r2SCAN+rVV10 gives CuMoS₂ (space group Pc) an atomic volume of 16.5 A^3/atom.

DFT (r2SCAN) gives Ca7Ni13 (space group P-6m2) an atomic volume of 15.8 A^3/atom.